When Sr$_{4}$Fe$_{3}$O$_{10}$ (space group #139) is calculated with r2SCAN, the elongation of the equilibrium shape is 1, the flatness of the equilibrium shape is 1.47, the share of the equilibrium shape on its main form of face is 44 %, the mean surface energy of the equilibrium shape is 0.841 J/m², the formation energy of a 5 nm particle is -2.297 eV per atom and the sphericity of the equilibrium shape is 0.83.
We ran r2SCAN on Hf$_{5}$N$_{4}$ (space group #166) and found that its elongation of the equilibrium shape is 1.04, its flatness of the equilibrium shape is 1, its share of the equilibrium shape on its main form of face is 59 %, its mean surface energy of the equilibrium shape is 1.709 J/m², its formation energy of a 5 nm particle is -1.519 eV per atom and its sphericity of the equilibrium shape is 0.85.
When Ruddlesden–Popper Sr$_{3}$Ti$_{2}$O$_{7}$ is calculated with r2SCAN+rVV10, the elongation of the equilibrium shape is 1, the flatness of the equilibrium shape is 1.29, the share of the equilibrium shape on its main form of face is 39 %, the mean surface energy of the equilibrium shape is 1.165 J/m², the formation energy of a 5 nm particle is -3.340 eV per atom and the sphericity of the equilibrium shape is 0.89.
When Sc$_{2}$Fe$_{3}$Al (space group #194) is calculated with r2SCAN, the elongation of the equilibrium shape is 1, the flatness of the equilibrium shape is 1.04, the share of the equilibrium shape on its main form of face is 30 %, the mean surface energy of the equilibrium shape is 1.874 J/m², the formation energy of a 5 nm particle is -0.038 eV per atom and the sphericity of the equilibrium shape is 0.98.